{"formula": "amorphous Si3N4 with 4.3 NH2 and 4.3 NH per nm²", "case": "butanoic acid adsorbed, 1.16 nm² cell", "xc": "r2SCAN+rVV10", "remark": "one patch of a glass that a learned potential made; the slab has a lower form", "nearest-neighbour distance from the molecule's H to surface N [angstrom]": 1.56, "nearest-neighbour distance from the molecule's O to surface H [angstrom]": 1.89, "relative lengthening of the molecule's most elongated O-H bond upon adsorption [%]": 8, "q_Bader of the adsorbed molecule [e]": -0.11}
{"formula": "single Zn atom on freestanding monolayer h-BN with a divacancy", "case": "as-landed position, N_sheet = 70 with PBC", "xc": "HSE06+rVV10 on r2SCAN+rVV10 geometries", "HOMO energy relative to the vacuum level on the atom's side [eV]": -6.40, "ε_LUMO relative to E_vac on the atom's side [eV]": -2.26}
{"formula": "gaseous SbEt", "case": "name: ethylantimony", "xc": "ωB97M-V//ωB97X-D3(BJ)", "Sb 5p AO contribution to the excess-electron MO (optimized anion) [%]": 96, "rms radius of the anion orbital holding the extra electron after geometry relaxation [angstrom]": 2.1}
{"formula": "4H-SiC", "case": "defect pair of a Si vacancy and a F-for-C substitution, at the h site of Si and the k site of C, spin moment 1 μB in charge state +2 and 2 μB in charge state +1", "xc": "DFT-r2SCAN", "remark": "may be a broken-symmetry spin state", "ΔQ in the one-dimensional configuration coordinate diagram (+2/+1) [amu^½ Å]": 0.68, "largest atomic displacement between the +2 and +1 charge states [angstrom]": 0.07}
{"formula": "MFM capacitor at 0 V (ferroelectric: tetragonal P4mm BaTiO3 (001), both electrodes: Ag (001))", "case": "17 cation planes thick, ending in TiO2, fcc Ag strained to fit the film, abrupt single-domain model, planes counted from the interface that the polarization points away from", "xc": "r2SCAN+rVV10", "remark": "not checked against measurements", "out-of-plane polar cation–anion displacement in cation layer 1 [angstrom]": 0.15, "out-of-plane polar cation–anion displacement in cation layer 2 [angstrom]": 0.07, "out-of-plane polar cation–anion displacement in cation layer 3 [angstrom]": 0.14, "out-of-plane polar cation–anion displacement in cation layer 4 [angstrom]": 0.10, "out-of-plane polar cation–anion displacement in cation layer 5 [angstrom]": 0.13, "out-of-plane polar cation–anion displacement in cation layer 6 [angstrom]": 0.10}
{"formula": "a-TiO2 (4.1 OH/nm²)", "case": "tricarbonyl(trimethylenemethane)ruthenium adsorbed on a full inhibitor layer of (dimethylamino)trimethylsilane (bound by SiMe3(NMe2) + H* → SiC3H9* + C2H7N; 3.4 per nm²), less one molecule per cell,, 1.46 nm² surface unit cell", "xc": "transition-state theory on rev-vdW-DF2//r2SCAN+rVV10", "remark": "not checked against measurements; one patch of a glass that a learned potential made; with estimated vibrations", "log10 of the rate coefficient for molecular desorption in s⁻¹ at 150 °C": 12.7}
{"formula": "rutile TiO2 with 4 Sn for Ti in 8 formula units", "case": "one quasi-random cell, stress-free, space group Cm", "xc": "r2SCAN+rVV10", "remark": "not checked against measurements", "average distance from Ti to its bonded neighbors [angstrom]": 1.961, "length of the shortest bond to any titanium atom [angstrom]": 1.897, "effective coordination number (ECN) of titanium": 5.8, "greatest distance of any Ti atom from its ideal site [angstrom]": 0.15, "average distance from Sn to its bonded neighbors [angstrom]": 2.051, "length of the shortest bond to any tin atom [angstrom]": 2.027}
{"formula": "amorphous-phase HfAl2O5", "case": "one He atom, at the bottleneck found in one amorphous cell, encircled by 4 Al and 4 O atoms, centered 1.26 Å from the closest unperturbed network atom, He and Al making the closest contact at 1.84 Å", "xc": "r2SCAN on r2SCAN+rVV10 geometries", "remark": "not checked against measurements; a learned potential made the glass; bonds of the glass change", "permeation barrier (highest point on the lowest-barrier path through the glass, relative to the free gas) [eV]": 2.16, "diffusion activation energy E_D (maximum along the most favourable pathway through the glass, measured from the most stable site) [eV]": 1.83}
{"formula": "gas-phase reaction InF3(PH3) → InF3 + PH3", "xc": "r2SCAN-D4//PBE0-D3(BJ)", "remark": "this method missed its lab check", "bond dissociation enthalpy, ΔH_298 [kJ/mol]": 85.3}
{"formula": "a-SiO2 (4.1 OH/nm²)", "case": "MoOF4 adsorbed on a full inhibitor layer of (dimethylamino)trimethylsilane (bound by SiMe3(NMe2) + H* → SiC3H9* + C2H7N; 2.8 per nm²), 1.45 nm² surface unit cell", "xc": "transition-state theory on optB88-vdW//r2SCAN+rVV10", "remark": "not checked against measurements; one patch of a glass that a learned potential made; the slab has a lower form; with estimated vibrations", "log10 of the rate coefficient for molecular desorption in s⁻¹ at 250 °C": 11.7, "log10 of the rate coefficient for molecular desorption in s⁻¹ at 400 °C": 12.7}
{"formula": "H_i defect in amorphous Ga-Zn oxide, cation ratio Ga:Zn = 2:1", "case": "realization no. 7 of the 168-atom cell", "xc": "DFT-r2SCAN", "remark": "a learned potential made the glass; not checked against measurements", "mean relative energy of all O-site configurations vs. the lowest-energy structure found, charge +1 [eV]": 0.79, "standard deviation of the energy over all O sites, charge +1 [eV]": 0.43}
{"formula": "aqueous-phase reaction of HF2⁻ with GeH2(OH)-GeH3 (Ge cluster model) that breaks the Ge-Ge bond", "case": "extra explicit H2O: 3, etchant: 1 mol/L, pathway: direct, no adduct", "xc": "ωB97M-V/SMD//B3LYP-D4", "remark": "this method missed its lab check; the vibrations don't confirm a saddle; ωB97M-V's barriers for Ge and SiGe are far above those from measured etch rates", "activation free energy at 25 °C (largest rise from the reactants or any earlier minimum) [kJ/mol]": 122.4, "log10 of the Eyring rate constant per bond (s⁻¹) at 25 °C and 1 M etchant": -8.6, "per-bond log_10(k_TST/L mol⁻¹ s⁻¹) at 25 °C in the dilute limit": -8.6}
{"formula": "hydroxylated monoclinic HfO2(-111), with 2.3 terminal OH and 2.3 bridging OH per nm²", "case": "surface O atom (bonded to Hf, and to Si of the adsorbate; accepting an H bond from O; level with the adsorbate-free surface's top heavy atom) beside the adsorbed product of the step O-H* + SiMe3Cl → O-SiMe3* + HCl, coverage 0.76 per nm²", "xc": "r2SCAN ΔSCF on r2SCAN+rVV10 geometries", "remark": "its lab check passed, but had no case like this; the product may have lower forms", "O 1s core-electron binding energy (CEBE) from the adsorbate-free substrate's vacuum level on a scale anchored to one measured line [eV]": 535.19, "oxygen 1s core-electron binding energy shift (ΔCEBE) from the same level in the substrate [eV]": -0.02, "O 1s initial-state shift vs. the substrate line [eV]": -0.64, "final-state component of the O 1s CLS (referenced to the substrate line) [eV]": 0.62}
{"formula": "a-InGaO (In:Ga = 1:5)", "case": "O atom (bonded to 2 In and 1 Ga; 3.17 Å from the defect) at interstitial H (charge -1; as H on metal; nearest metals Ga at 1.7 Å, In at 2.3 Å, Ga at 2.5 Å, In at 2.8 Å and In at 3.1 Å)", "xc": "DFT-r2SCAN", "remark": "such values missed their lab check; a learned potential made the glass; usually not the lowest form at this charge", "¹⁷O quadrupolar coupling constant C_Q [MHz]": 5.84, "electric-field-gradient (EFG) asymmetry η": 0.55}
{"formula": "H interstitial in amorphous In2O3", "case": "H bound to a pair of In atoms at distances of 1.82 and 2.03 Å, q = -1, no O closer to H than the one at 2.73 Å", "xc": "DFT-r2SCAN", "remark": "a learned potential made the glass; this method's wavenumbers just missed their lab check", "maximum harmonic vibrational wavenumber of H [cm⁻¹]": 1522, "net Bader charge of H [e]": -0.43}
{"formula": "a-InGaZnO4 model prepared by cooling at 3 K/ps", "case": "H atom (of a hydroxyl; nearest O at 0.981 and 1.80 Å; its O has In at 2.08 Å (which has 6 O), In at 2.16 Å (5 O)) at interstitial H (charge -1; as a hydroxyl; nearest metals Ga at 2.4 Å, Ga at 2.4 Å, In at 2.6 Å, In at 2.7 Å and In at 2.9 Å)", "xc": "LAK on r2SCAN geometries", "remark": "such values missed their lab check, which had only other elements; a learned potential made the glass; metals trap two of the electrons, and in HSE06 such forms are almost never as stable as charge +1", "NQCC C_Q for ²H [MHz]": 0.235, "electric-field-gradient (EFG) asymmetry η": 0.08}
{"formula": "short-circuited Au(111)/wurtzite GaN(0001)/Au(111) capacitor", "case": "thickness = 8 cation planes, misfit strain applied to the fcc Au electrodes, abrupt interfaces and a single domain assumed", "xc": "LDA on r2SCAN+rVV10 geometries", "remark": "the same calculation in HSE06 missed its lab check; in GaN, electron barriers came out too high and hole barriers too low", "E_C − E_F at the interface that the polarisation points away from [eV]": 1.52, "electron Schottky barrier height with polarization pointing toward the interface [eV]": 0.79, "p-type Schottky barrier with polarisation pointing away from the interface [eV]": 0.48, "depth of the valence-band maximum below the electrode Fermi level (P toward the interface) [eV]": 1.21}
{"formula": "NbAs", "sg": "I4_1md", "case": "freestanding 0.59 nm thick membrane with (001) surface orientation, made, Nb-terminated upper face, dissimilar lower face, 4 atomic layers", "xc": "DFT-r2SCAN", "remark": "magnetic here, unlike the bulk, perhaps spuriously", "separation of atomic planes 1 and 2 from the top after relaxation [angstrom]": 0.789, "separation of atomic planes 2 and 3 from the top after relaxation [angstrom]": 2.007, "separation of atomic planes 3 and 4 from the top after relaxation [angstrom]": 1.015}
{"formula": "the gas-phase dissociative electron attachment e⁻ + VOF2 → VF2 + O⁻", "xc": "r2SCAN-D4//ωB97X-D3(BJ)", "remark": "not checked against measurements", "thermochemical onset at 0 K [eV]": 4.81}
{"formula": "bare RuAl (110) substrate", "case": "C atom (in C2H5Zn; bonded to 2 H, C and Zn) of reacted ZnEt2 (split into C2H5Zn (on Ru) and C2H5 (on Ru)), coverage = 1.00/nm2", "xc": "r2SCAN ΔSCF on r2SCAN+rVV10 geometries", "remark": "not checked against measurements; other products may be lower", "core-level C 1s binding-energy shift (relative to C bonded to 2 H, C and Zn in gaseous ZnEt2, after adding the adsorbate-free surface's work function) [eV]": -1.55, "initial-state part of the C 1s shift (relative to C bonded to 2 H, C and Zn in gaseous ZnEt2, after adding the adsorbate-free surface's work function) [eV]": 0.74, "final-state (screening) part of the C 1s shift (relative to C bonded to 2 H, C and Zn in gaseous ZnEt2, after adding the adsorbate-free surface's work function) [eV]": -2.29}
{"formula": "dissociative electron attachment to gas-phase YBr3 yielding Br⁻ and YBr2", "xc": "r2SCAN-D4//ωB97X-D3(BJ)", "remark": "not checked against measurements", "thermochemical onset at 0 K [eV]": 1.39}
{"formula": "*AlHF → *AlH + *F on the Al/Co-terminated CoAl(110) facet", "xc": "optB88-vdW//rev-vdW-DF2", "remark": "this method puts whole depositions too far uphill", "reaction energy E_rxn, non-interacting separate adsorbates [eV]": 1.35}
{"formula": "a-GaZnO (Ga:Zn = 5:1)", "case": "O atom (neighbours Ga at 1.79 Å (which has 4 O), Ga at 1.88 Å (4 O), Ga at 1.91 Å (5 O)), defect-free, melt-quenched sample 2", "xc": "HSE06 ΔSCF on r2SCAN geometries", "remark": "not checked against measurements; a learned potential made the glass", "ΔBE(O 1s) relative to the O mean in the defect-free film [eV]": 0.86}
{"formula": "bare Ru(0001) slab", "case": "C atom (bonded to 2 H, C and Ru) of intact adsorbed RuCpEt(CO)2, coverage = 0.99/nm2", "xc": "r2SCAN+rVV10", "remark": "at best metastable, as a reacted form is lower", "C–H bond length [angstrom]": 1.09, "d(C–C) [angstrom]": 1.51, "C–Ru bond length [angstrom]": 2.23, "vertical distance above the highest heavy atom of the adsorbate-free surface [angstrom]": 3.5}
{"formula": "the gas-phase dissociative electron attachment e⁻ + SnBrI → SnBr⁻ + I", "xc": "ωB97M-V//ωB97X-D3(BJ)", "remark": "not checked against measurements", "thermochemical onset at 0 K [eV]": 1.19}
{"formula": "gaseous AlC6H16NO in the saturated vapor over solid Al2(C2H6NO)2(Et)4 (C2H6NO has SMILES NCC[O-])", "case": "P21/c molecular crystal with 2 formula units in the primitive unit cell", "xc": "r2SCAN+rVV10//rev-vdW-DF2", "remark": "the same calculation in rev-vdW-DF2 missed its lab check on differences between like compounds; melting and decomposition are ignored", "mole fraction at T(P_vap = 1 Torr)": 0.051}
{"formula": "amorphous In-Ga-Zn oxide (In:Ga:Zn = 2:1:2)", "case": "O atom (bonded to 1 In and 2 Ga; 2.92 Å from the defect) at an O vacancy holding one H (charge +1; as H on metal; the missing O was bonded to 1 In, 1 Ga and 1 Zn; nearest metals Ga at 1.8 Å, Zn at 1.9 Å, In at 2.2 Å, In at 3.5 Å and Ga at 3.5 Å)", "xc": "LAK on r2SCAN geometries", "remark": "such values missed their lab check; a learned potential made the glass", "¹⁷O quadrupolar coupling constant C_Q [MHz]": -3.04}
{"formula": "hydrolysis of the B–N bond in the SiBN cluster model B(OH)2-NHSiH3 by H2O in aqueous solution", "case": "associative pathway in pure water, 3 extra explicit H2O", "xc": "DLPNO-CCSD(T)/CBS//B3LYP-D4 plus ωB97M-V/SMD solvation", "remark": "this method missed its lab check; the change with temperature is unreliable", "log10(k_Eyring/s⁻¹) per bond at 80 °C in pure water": -2.9, "log10(k_Eyring/s⁻¹) per bond at 160 °C in pure water": -1.8}
{"formula": "F-43m phase of InAs with Ge-for-In substitution at 6.25% of the In positions (doping level 1.1×10²¹ cm⁻³)", "case": "periodic dopant array, charge state q = 0, cell fixed to the undoped r2SCAN+rVV10 lattice, no SOC", "xc": "TASK on r2SCAN geometries", "remark": "not checked against measurements", "rigid-band Fermi level above the CBM of the pristine host at the same electron density [eV]": 1.391, "Fermi-level density of states N(E_F) for the same number of electrons in rigid host bands [per eV per cm³]": 5.5e+21}
{"formula": "a-InGaO (In:Ga = 1:2)", "case": "O atom (bonded to 2 In and 1 Ga; to 2 In and 2 Ga without the defect; 3.64 Å from the defect) at an O vacancy (charge 0; the missing O was bonded to 2 In and 1 Ga; nearest metals Ga at 1.6 Å, In at 1.9 Å, In at 2.4 Å, Ga at 3.0 Å and Ga at 3.4 Å)", "xc": "LAK on r2SCAN geometries", "remark": "such values missed their lab check; a learned potential made the glass", "¹⁷O quadrupolar coupling constant C_Q [MHz]": 4.91}
{"formula": "amorphous In-Ga-Zn-O (In:Ga:Zn = 5:1:3)", "case": "Ga atom (bonded to 4 O; 2.36 Å from the defect) at interstitial H (charge -1; as a hydroxyl; nearest metals Ga at 2.4 Å, Ga at 2.5 Å, In at 2.6 Å, Zn at 3.0 Å and In at 3.1 Å)", "xc": "LAK on r2SCAN geometries", "remark": "such values missed their lab check; a learned potential made the glass; it may ionize in a larger cell; metals trap two of the electrons, and in HSE06 such forms are almost never as stable as charge +1; includes a lasting rearrangement of the glass", "⁷¹Ga C_Q [MHz]": 19.1}
{"formula": "a free-standing (112) film of 8 cation layers cut from tetragonal (P42/nmc) ZrO2", "case": "indexed on a 3.6 × 3.6 × 5.2 Å cell, 1×2 cell, bare", "xc": "r2SCAN+rVV10", "remark": "not checked against measurements", "relative energy of the parent bulk polymorph, referenced to bulk monoclinic P21/c [meV per cation]": 60.9}